DFT results

According to r²SCAN+D3(BJ)-ATM, a substitutional tantalum impurity at the silver site in rhombohedral AgInSe2 [No. 166] (1-in-13 replacement) has a substitution energy of -0.14 eV.
At the WC level, C substituting for O (site 3 of 4) in YInO3 [P63cm] (1 in 18) (remark: doubtful: it includes the strain energy of another functional's geometry) shows a substitution energy of 8.65 eV.
According to DFT (PBEsol), a substitutional chromium impurity at the titanium site in Heusler TiCo2Al [No. 225] (1-in-8 replacement) has a substitution energy of 1.57 eV.
At the r²SCAN+D3(BJ) level, a substitutional gallium impurity at the tungsten site (site 1 of 3) in trigonal W3VS7Te [No. 156] (1-in-12 replacement) (remark: doubtful: it includes the strain energy of another functional's geometry) shows a substitution energy of 4.29 eV.
At the PET-OMat-S (machine-learned potential) level, a substitutional gold impurity at the tantalum site in D022 TaAl3 [No. 139] (1-in-9 replacement) shows a substitution energy of 1.35 eV.
At the BEEF-vdW level, a substitutional cobalt impurity at the iron site in tetragonal Fe2GaSi [No. 123] (1-in-16 replacement) (remark: doubtful: it includes the strain energy of another functional's geometry) shows a substitution energy of -0.41 eV.
According to DFT (PBEsol), a substitutional nickel impurity at the chromium site (site 1 of 3) in triclinic TlCr5Se8 [No. 2] (1-in-10 replacement) has a substitution energy of 0.77 eV.
According to r2SCAN meta-GGA, a substitutional silicon impurity at the aluminum site (next to 6 Al and 8 Ru) in orthorhombic Ru3PtAl4 [No. 47] (1-in-16 replacement) has a substitution energy of -0.19 eV.
According to r2SCAN meta-GGA, a substitutional scandium impurity at the zirconium site in hexagonal Hf3Zr3In [No. 176] (1-in-12 replacement) has a substitution energy of -0.09 eV.
According to SevenNet-0 (machine-learned potential), a substitutional phosphorus impurity at the oxygen site in cristobalite-type GeO2 [No. 92] (1-in-16 replacement) has a substitution energy of 3.83 eV.
According to HSE06 hybrid DFT, Pb substituting for Ti (14-fold site) in Ti2Ni [Fd-3m] (1 in 16) has a substitution energy of 0.25 eV.
At the HSE06 hybrid DFT level, a substitutional antimony impurity at the tellurium site (site 1 of 3) in monoclinic MgHg2Te3 [No. 9] (1-in-18 replacement) (remark: doubtful: it includes the strain energy of another functional's geometry) shows a substitution energy of 1.73 eV.